Computed values

At the GGA-PBEsol level, Ta3As2P (Imm2) shows a calculated E_gap of 0.00 eV. At the HSE06@PBE level, the (100) surface of Al2B3N5 (C2) (12.5 Å film) shows a calculated Eg^dir of 5.032 eV. At the DFT-LDA level, the (11-20) surface of TaNbC2 (P-6m2) (11.0 Å film) shows an electron work function of 4.25 eV. According to PBE+D4, v_Au⁰ in tetragonal NaAu2 (I41/amd, tetragonal) ((001)-oriented, in-plane biaxial strain of -0.5%, supercell size 24 atoms) has a density of states within about 0.4 eV of the Fermi energy of 0.272 states/eV per atom. According to DFT-LDA, a L12 scandium trialuminide(111) slab (film thickness 11.8 Å) has an electron work function of 4.48 eV. According to SevenNet-0 (machine-learned potential), a neutral Si-on-Ru antisite in FeSi-type RuSi (P213) (32-atom cell, Si-rich) has an energy of formation of 0.12 eV. At the vdW-DF level, Pb_Mn in rhombohedral MnBi2Te4 (R-3m, rhombohedral) (on 1 of 4 sublattice sites) shows a total spin magnetic moment of the cell of 15 Bohr magnetons and a largest local spin magnetic moment μ_spin of 4.311 Bohr magnetons. At the MACE-MPA-0+D3(BJ) (machine-learned potential) level, a sheet of beta-indium monoselenide (number of layers: 2) shows a cleavage energy Ecl of 0.29 J/m^2. According to GGA-PBEsol, In4PN3 (P-43m) has a cell volume per atom of 17.7 Å3/atom. At the HSE06@PBE level, a sheet of orthorhombic ordered WSe1.5Te0.5 (Pmn21, orthorhombic) (1-layer slab) shows a calculated E_gap of 1.98 eV. According to PET-MAD-S 1.6 (machine-learned potential), rhombohedral W2Mo5 (R-3m, rhombohedral) has a C44 of 100.9 GPa, a Poisson's ratio (Voigt–Reuss–Hill average) of 0.280, a speed of sound (longitudinal, polycrystalline) of 5.103 km/s, a polycrystalline transverse sound velocity of 2.822 km/s and an elastic Debye temperature θD of 372.5 K. According to SCAN, a scheelite zirconium germanate(001) slab (film thickness 10.5 Å) (remark: doubtful: it includes the strain energy of another functional's geometry) has a surface formation energy of 1.18 J/m^2.